DFT results

| crystal | system | functional | remark | mean NH₃ uptake energy per molecule, relative to the adsorbate-free film (negative if downhill) [eV] |
|---|---|---|---|---|
| free-standing Hf₀.₅Zr₀.₅O₂ slab (parent phase: polar orthorhombic Pca21, orientation: (001), cation layers: 6) | polar axis along c, alternating Hf/Zr layers, uptake of 1 NH₃ per 26 Å² on each face, face polarity labels taken from the as-cut slab | PBEsol on r2SCAN+rVV10 geometries | not checked against measurements; the film left that phase as it relaxed, and what it became depends on the search; rough, as the bare film leaves this phase | -1.094 |
| free-standing (110) slab of tetragonal (P42/nmc) HfO₂ with 6 cation layers | NH₃ adsorbed on both surfaces at 2 per 26 Å² each, indexed to lattice parameters 3.6, 3.6 and 5.2 Å | r2SCAN on r2SCAN+rVV10 geometries | not checked against measurements; it may have no barrier to the lower form; the bare film was held to its symmetry; only metastable | -0.828 |